{"compound": "Pd2ZrIn", "space_group": "Fm-3m", "system": "(110) surface, ending in Pd2ZrIn over Pd2ZrIn", "method": "r²SCAN", "surface energy σ [J/m2]": 1.43}